Task: estimate the PET-OMAD-S (machine-learned potential) result for Au2GaSb (No. 166) (remark: doubtful: it relaxed to a cell whose proportions differ from the given one's by over 8%).
Answer: ΔEf -0.07 eV atom⁻¹

Task: estimate the PBEsol result for Zn2Ag2TeO6 (No. 12) (under 8 GPa) (remark: without LO-TO splitting).
Answer: maximum zone-center phonon frequency (no LO-TO splitting) 624 cm-1